Computed values

Calculations on yttrium rhenium boride (YReB4) in Pbam, orthorhombic (at the r2SCAN equilibrium geometry, lattice constants ordered c < a < b) with r²SCAN + Boltzmann transport with a constant relaxation time (remark: this method missed its lab check on Hall coefficients for a constant mean free path; the mean Hall coefficient's sign depends on the scattering that is assumed) yield an ordinary weak-field Hall coefficient at 295 K (negative if electron-like) (field along a) of 2.09 ×10⁻¹⁰ m³/C, an ordinary weak-field Hall coefficient at 295 K (negative if electron-like) (field along b) of 2.29 ×10⁻¹⁰ m³/C, an ordinary weak-field Hall coefficient at 295 K (negative if electron-like) (field along c) of 0.472 ×10⁻¹⁰ m³/C and an ordinary weak-field Hall coefficient at 295 K (negative if electron-like) (averaged over directions) of 1.62 ×10⁻¹⁰ m³/C.
Calculations on Ca2Zn3Sn6 in Cmcm (r2SCAN structure, axes c < a < b) with HSE06 + Boltzmann transport with a constant relaxation time (remark: the same calculation in r2SCAN missed its lab check on Hall coefficients for a constant mean free path; the mean Hall coefficient's sign depends on the scattering that is assumed) yield an ordinary weak-field Hall coefficient at 295 K (negative if electron-like) (field along a) of 12.7 ×10⁻¹⁰ m³/C, an ordinary weak-field Hall coefficient at 295 K (negative if electron-like) (field along b) of -3.88 ×10⁻¹⁰ m³/C, an ordinary weak-field Hall coefficient at 295 K (negative if electron-like) (field along c) of 8.75 ×10⁻¹⁰ m³/C and an ordinary weak-field Hall coefficient at 295 K (negative if electron-like) (averaged over directions) of 5.85 ×10⁻¹⁰ m³/C.
With LAK + Boltzmann transport with a constant mean free path, we obtain for Ag in Fm-3m, cubic (r2SCAN-relaxed structure) (remark: the same calculation in r2SCAN missed its lab check) an ordinary weak-field Hall coefficient at 295 K (negative if electron-like) of -0.733 ×10⁻¹⁰ m³/C.
Calculations on niobium osmium boride (Nb2OsB2) in P4/mnc, tetragonal (r2SCAN-relaxed structure) with r²SCAN + Boltzmann transport with a constant relaxation time (remark: this method missed its lab check on Hall coefficients for a constant mean free path) yield an ordinary weak-field Hall coefficient at 295 K (negative if electron-like) (field along a) of 4.30 ×10⁻¹⁰ m³/C, an ordinary weak-field Hall coefficient at 295 K (negative if electron-like) (field along c) of -6.83 ×10⁻¹⁰ m³/C and an ordinary weak-field Hall coefficient at 295 K (negative if electron-like) (averaged over directions) of 0.591 ×10⁻¹⁰ m³/C.
Calculations on intermetallic Sr2Rh in Fm-3m, cubic (r2SCAN-relaxed structure) with PBEsol + Boltzmann transport with a constant relaxation time (remark: the same calculation in r2SCAN missed its lab check on Hall coefficients for a constant mean free path; the lattice has imaginary phonons at 295 K in one or more functionals) yield an ordinary weak-field Hall coefficient at 295 K (negative if electron-like) of -2.74 ×10⁻¹⁰ m³/C.
With r²SCAN + Boltzmann transport with a constant relaxation time, we obtain for hafnium arsenide (HfAs2) in Pnma, orthorhombic (at the r2SCAN equilibrium geometry, lattice constants ordered b < a < c) (remark: this method missed its lab check on Hall coefficients for a constant mean free path; a component's sign depends on the scattering that is assumed; so anisotropic that a polycrystal's value can lie far from the mean) an ordinary weak-field Hall coefficient at 295 K (negative if electron-like) (field along a) of 87.7 ×10⁻¹⁰ m³/C, an ordinary weak-field Hall coefficient at 295 K (negative if electron-like) (field along b) of -6.26 ×10⁻¹⁰ m³/C, an ordinary weak-field Hall coefficient at 295 K (negative if electron-like) (field along c) of 34.5 ×10⁻¹⁰ m³/C and an ordinary weak-field Hall coefficient at 295 K (negative if electron-like) (averaged over directions) of 38.7 ×10⁻¹⁰ m³/C.
Calculations on zirconium cobalt arsenide (Zr6CoAs2) in P-62m, hexagonal (r2SCAN-relaxed structure) with HSE06 + Boltzmann transport with a constant mean free path (remark: the same calculation in r2SCAN missed its lab check; so anisotropic that a polycrystal's value can lie far from the mean) yield an ordinary weak-field Hall coefficient at 295 K (negative if electron-like) (field along a) of -1.86 ×10⁻¹⁰ m³/C, an ordinary weak-field Hall coefficient at 295 K (negative if electron-like) (field along c) of 16.5 ×10⁻¹⁰ m³/C and an ordinary weak-field Hall coefficient at 295 K (negative if electron-like) (averaged over directions) of 4.25 ×10⁻¹⁰ m³/C.
With HSE06 + Boltzmann transport with a constant mean free path, we obtain for intermetallic Rh2Al9 in P2_1/c, monoclinic (crystal structure from r²SCAN, cell edges a, b, c in order of increasing length) (remark: the same calculation in r2SCAN missed its lab check) an ordinary weak-field Hall coefficient at 295 K (negative if electron-like) (averaged over directions) of 5.87 ×10⁻¹⁰ m³/C.
With HSE06 + Boltzmann transport with a constant mean free path, we obtain for intermetallic YAuAl in Pnma, orthorhombic (at the r2SCAN equilibrium geometry, lattice constants ordered b < a < c) (remark: the same calculation in r2SCAN missed its lab check; a component's sign depends on the scattering that is assumed; so anisotropic that a polycrystal's value can lie far from the mean) an ordinary weak-field Hall coefficient at 295 K (negative if electron-like) (field along a) of 5.45 ×10⁻¹⁰ m³/C, an ordinary weak-field Hall coefficient at 295 K (negative if electron-like) (field along b) of -2.92 ×10⁻¹⁰ m³/C, an ordinary weak-field Hall coefficient at 295 K (negative if electron-like) (field along c) of 2.44 ×10⁻¹⁰ m³/C and an ordinary weak-field Hall coefficient at 295 K (negative if electron-like) (averaged over directions) of 1.66 ×10⁻¹⁰ m³/C.
With PBEsol + Boltzmann transport with a constant relaxation time, we obtain for B2 LuRh (r2SCAN-relaxed structure) (remark: the same calculation in r2SCAN missed its lab check on Hall coefficients for a constant mean free path; the mean Hall coefficient's sign depends on the scattering that is assumed) an ordinary weak-field Hall coefficient at 295 K (negative if electron-like) of 1.51 ×10⁻¹⁰ m³/C.
Calculations on calcium thallium nitride (Ca7Tl3N2) in Cmmm, orthorhombic (at the r2SCAN equilibrium geometry, lattice constants ordered c < a < b) with HSE06 + Boltzmann transport with a constant relaxation time (remark: the same calculation in r2SCAN missed its lab check on Hall coefficients for a constant mean free path; a component's sign depends on the scattering that is assumed; may not be converged; so anisotropic that a polycrystal's value can lie far from the mean) yield an ordinary weak-field Hall coefficient at 295 K (negative if electron-like) (field along a) of 1.34 ×10⁻¹⁰ m³/C, an ordinary weak-field Hall coefficient at 295 K (negative if electron-like) (field along b) of 1.16 ×10⁻¹⁰ m³/C, an ordinary weak-field Hall coefficient at 295 K (negative if electron-like) (field along c) of 10.2 ×10⁻¹⁰ m³/C and an ordinary weak-field Hall coefficient at 295 K (negative if electron-like) (averaged over directions) of 4.24 ×10⁻¹⁰ m³/C.
Calculations on palladium lead telluride (Pd3Pb2Te2) in Pmmn, orthorhombic (r²SCAN meta-GGA geometry, axes labelled b, c, a from longest to shortest) with PBEsol + Boltzmann transport with a constant relaxation time (remark: the same calculation in r2SCAN missed its lab check on Hall coefficients for a constant mean free path) yield an ordinary weak-field Hall coefficient at 295 K (negative if electron-like) (field along a) of 1.68 ×10⁻¹⁰ m³/C, an ordinary weak-field Hall coefficient at 295 K (negative if electron-like) (field along b) of -3.43 ×10⁻¹⁰ m³/C, an ordinary weak-field Hall coefficient at 295 K (negative if electron-like) (field along c) of -7.79 ×10⁻¹⁰ m³/C and an ordinary weak-field Hall coefficient at 295 K (negative if electron-like) (averaged over directions) of -3.18 ×10⁻¹⁰ m³/C.
Calculations on intermetallic Ba2Pd in Pnma, orthorhombic (at the r2SCAN equilibrium geometry, lattice constants ordered b < a < c) with LAK + Boltzmann transport with a constant mean free path (remark: the same calculation in r2SCAN missed its lab check; so anisotropic that a polycrystal's value can lie far from the mean) yield an ordinary weak-field Hall coefficient at 295 K (negative if electron-like) (field along a) of 8.49 ×10⁻¹⁰ m³/C, an ordinary weak-field Hall coefficient at 295 K (negative if electron-like) (field along b) of 7.77 ×10⁻¹⁰ m³/C, an ordinary weak-field Hall coefficient at 295 K (negative if electron-like) (field along c) of 2.64 ×10⁻¹⁰ m³/C and an ordinary weak-field Hall coefficient at 295 K (negative if electron-like) (averaged over directions) of 6.30 ×10⁻¹⁰ m³/C.
Calculations on hafnium cobalt phosphide (HfCoP) in Pnma, orthorhombic (at the r2SCAN equilibrium geometry, lattice constants ordered b < a < c) with HSE06 + Boltzmann transport with a constant mean free path (remark: the same calculation in r2SCAN missed its lab check; its Fermi surface is small, so slight doping could change this greatly) yield an ordinary weak-field Hall coefficient at 295 K (negative if electron-like) (field along a) of -316 ×10⁻¹⁰ m³/C, an ordinary weak-field Hall coefficient at 295 K (negative if electron-like) (field along b) of 27.7 ×10⁻¹⁰ m³/C, an ordinary weak-field Hall coefficient at 295 K (negative if electron-like) (field along c) of 176 ×10⁻¹⁰ m³/C and an ordinary weak-field Hall coefficient at 295 K (negative if electron-like) (averaged over directions) of -37.6 ×10⁻¹⁰ m³/C.
Calculations on yttrium iridium silicide (Y2Ir3Si5) in Ibam, orthorhombic (at the r2SCAN equilibrium geometry, lattice constants ordered c < a < b) with HSE06 + Boltzmann transport with a constant relaxation time (remark: the same calculation in r2SCAN missed its lab check on Hall coefficients for a constant mean free path) yield an ordinary weak-field Hall coefficient at 295 K (negative if electron-like) (field along a) of 6.51 ×10⁻¹⁰ m³/C, an ordinary weak-field Hall coefficient at 295 K (negative if electron-like) (field along b) of -4.72 ×10⁻¹⁰ m³/C, an ordinary weak-field Hall coefficient at 295 K (negative if electron-like) (field along c) of 10.1 ×10⁻¹⁰ m³/C and an ordinary weak-field Hall coefficient at 295 K (negative if electron-like) (averaged over directions) of 3.98 ×10⁻¹⁰ m³/C.
With LAK + Boltzmann transport with a constant relaxation time, we obtain for YAg in Pm-3m (r2SCAN structure) (remark: the same calculation in r2SCAN missed its lab check on Hall coefficients for a constant mean free path) an ordinary weak-field Hall coefficient at 295 K (negative if electron-like) of 0.819 ×10⁻¹⁰ m³/C.